| Crystal | Space group | Functional | Total magnetic moment per atom [μB/atom] |
|---|---|---|---|
| ReGa | P4/nmm, #129 | DFT-PBE | 0.00 |